DFT results

| crystal | space group | case | functional | result |
|---|---|---|---|---|
| monoclinic Ga₇Al₃ | C2/m | (110) face, t_film = 7.7 Å | PBEsol | density of states within about 0.2 eV of the Fermi level 0.359 states/eV per atom |
| tetragonal V₂Mo | I4/mmm | (110) face, t_film = 8.5 Å | LDA | density of states within about 0.2 eV of the Fermi level 1.126 states/eV per atom |
| rhombohedral CaPtAl₂ | R3m | - | r2SCAN | density of states within about 0.2 eV of the Fermi level 0.381 states/eV per atom; mean Fermi velocity 7.350 10⁵ m/s |
| rhombohedral Mg₃TiRh₄ | R3̄m | (112̄0) face, t_film = 10.9 Å | r2SCAN | density of states within about 0.2 eV of the Fermi level 0.452 states/eV per atom |